Calculated properties

SevenNet-l3i5 (machine-learned potential) run on FeCo3Zn4 (space group P4/mmm, tetragonal) finished: G_Hill = 53.02 GPa, Young's modulus E in the Hill approximation = 141.8 GPa, single-crystal elastic constant C11 = 216.6 GPa, single-crystal elastic constant C12 = 87.21 GPa, single-crystal elastic constant C13 = 127.2 GPa, single-crystal elastic constant C33 = 195.0 GPa
r²SCAN+D3(BJ) run on C18H12N2Se2 (space group P-1, triclinic) (remark: doubtful: it relaxed to a cell whose proportions differ from the given one's by over 8%) finished: G_Hill = 5.78 GPa, Young's modulus E in the Hill approximation = 15.13 GPa, VRH Poisson's ratio = 0.308
PBEsol run on MgTe (space group R3m) finished: G_Hill = 11.31 GPa, Young's modulus E in the Hill approximation = 30.73 GPa, single-crystal elastic constant C11 = 52.70 GPa, single-crystal elastic constant C12 = 30.21 GPa, single-crystal elastic constant C13 = 25.80 GPa
PBEsol+D3(BJ) run on Cs2AuSb (space group Cmcm, orthorhombic) (remark: doubtful: it relaxed to a cell whose proportions differ from the given one's by over 8%) finished: G_Hill = 7.16 GPa, Young's modulus E in the Hill approximation = 19.46 GPa, VRH Poisson's ratio = 0.360, polycrystalline longitudinal sound velocity = 2.192 km/s, vt (polycrystal) = 1.026 km/s, Debye temperature from elastic constants = 104.4 K
MACE-MPA-0 (machine-learned potential) run on LaSmBiO2 (space group P4/mmm, tetragonal) finished: G_Hill = 17.56 GPa, Young's modulus E in the Hill approximation = 47.37 GPa, single-crystal elastic constant C11 = 97.33 GPa, single-crystal elastic constant C12 = 55.64 GPa, single-crystal elastic constant C13 = 24.73 GPa, single-crystal elastic constant C33 = 78.20 GPa
PET-OMAD-S (machine-learned potential) run on Ta4ZnPbC2 (space group P-6m2, hexagonal) finished: G_Hill = 70.84 GPa, Young's modulus E in the Hill approximation = 186.2 GPa, single-crystal elastic constant C11 = 268.8 GPa, single-crystal elastic constant C12 = 108.6 GPa, single-crystal elastic constant C13 = 125.9 GPa, single-crystal elastic constant C33 = 243.7 GPa
GFN1-xTB (tight binding) run on Al3PAs2 (space group I-4m2, tetragonal) finished: G_Hill = 31.35 GPa, Young's modulus E in the Hill approximation = 81.54 GPa, single-crystal elastic constant C11 = 118.0 GPa, single-crystal elastic constant C12 = 31.70 GPa, single-crystal elastic constant C13 = 54.45 GPa, single-crystal elastic constant C33 = 95.37 GPa
SevenNet-l3i5 (machine-learned potential) run on ZrCo5 (space group F-43m, cubic) finished: G_Hill = 58.70 GPa, Young's modulus E in the Hill approximation = 159.6 GPa, single-crystal elastic constant C11 = 258.7 GPa, single-crystal elastic constant C12 = 153.7 GPa, single-crystal elastic constant C44 = 63.20 GPa, VRH Poisson's ratio = 0.359
PET-MAD-S 1.6 (machine-learned potential) run on Hf2Nb2C3 (space group C2/m) finished: G_Hill = 134.0 GPa, Young's modulus E in the Hill approximation = 326.9 GPa, VRH Poisson's ratio = 0.220, polycrystalline longitudinal sound velocity = 6.021 km/s, vt (polycrystal) = 3.609 km/s, Debye temperature from elastic constants = 501.2 K
MACE-MPA-0 (machine-learned potential) run on CaMgO4 (space group R-3, rhombohedral), P-1 configuration, 50% heteroatomic pairs finished: G_Hill = 44.26 GPa, Young's modulus E in the Hill approximation = 116.6 GPa, max. Γ phonon freq. (computed cell) = 789.8 cm^-1, energy per atom referenced to the P21/c atomic arrangement = 24.33 meV atom⁻¹, VRH Poisson's ratio = 0.318, polycrystalline longitudinal sound velocity = 7.364 km/s
r2SCAN run on Cd3Be2STe4 (space group Cm, monoclinic) finished: G_Hill = 21.89 GPa, Young's modulus E in the Hill approximation = 57.14 GPa, VRH Poisson's ratio = 0.305, polycrystalline longitudinal sound velocity = 3.804 km/s, vt (polycrystal) = 2.014 km/s
PET-OMat-S (machine-learned potential) run on Cu2SnBi (space group P-3m1, trigonal), P-3m1 configuration, 25% heteroatomic pairs finished: G_Hill = 22.88 GPa, Young's modulus E in the Hill approximation = 61.65 GPa, single-crystal elastic constant C11 = 95.58 GPa, single-crystal elastic constant C12 = 60.40 GPa, single-crystal elastic constant C13 = 50.22 GPa, single-crystal elastic constant C33 = 94.06 GPa